Calculated properties

4H-SiC (P63mc), Mg on Si's site next to N on C's site, in its lowest form at each charge by HSE (remark: not checked against measurements) → defect level E(0/-1) − Ev, hydrostatic strain with ΔV/V₀ = -1.5% 0.757 eV, defect level E(0/-1) − Ev, hydrostatic strain with ΔV/V₀ = +1.5% 0.751 eV, ε(0/-1) − E_VBM at -2% biaxial (001) strain 0.736 eV, ε(0/-1) − E_VBM at +2% biaxial (001) strain 0.635 eV, (0/-1) charge transition level above the VBM at -1% strain under uniaxial stress along [100], most favorable defect orientation 0.739 eV, (0/-1) charge transition level above the VBM at +1% strain under uniaxial stress along [100], most favorable defect orientation 0.736 eV